Within r²SCANh, MnNaAs in P4/nmm is found to have a calculated least direct gap of 1.93 eV and a density of 4.04 g/cm³. Measurements on MnNaAs (P4/nmm) find a density of 4.09 g/cm³ (Cu2Sb type, measured density). AlHfFe₂ in Fm3̄m (no spin) was studied in r2SCAN meta-GGA, where its volume equals 13 Å³ per atom. CoGeAsO₆ in P4₂nm (no spin) was studied in DFT (PBE), where its bulk modulus equals 212 GPa. AgBaTeCl in P4/nmm was studied in r2SCAN meta-GGA, where its electronic permittivity by r2SCAN equals 6.02. Within r²SCAN+rVV10, Ca2AsN3 in Cmc21 is found to have a calculated band gap of 3.0 eV. Co₂RbTeO₆ in P312 was studied in r²SCAN+rVV10, where its volume equals 15 Å³ per atom. Within r²SCAN+rVV10, Cs₂SiN₂ in C2/m is found to have a magnetic moment of 0.0 μB per atom. Li3CaAsTe in Pmc21 was studied in r2SCAN meta-GGA, where its volume equals 21 Å³ per atom.